Computed values

DFT (r2SCAN) gives CGeSc2Y (space group P4/mmm) an unscreened plasma energy of the conduction electrons of 3.09 eV, an energy of the lowest-lying plasmon of 14.84 eV, an onset of interband transitions of 0.59 eV, an opaque-surface solar absorptance α_sol of 55 %, a T_lum (film thickness 10 nm) of 30 % and a width of the hyperbolic region of 0.00 eV.